At the GFN1-xTB (tight binding) level, monoclinic ZrMoS4 (Cm) (remark: doubtful: it relaxed to a cell whose proportions differ from the given one's by over 8%) shows a G_H of 18.82 GPa, a modulus of elasticity (Hill average) of 50.20 GPa and a polycrystalline Poisson's ratio ν (Hill average) of 0.334.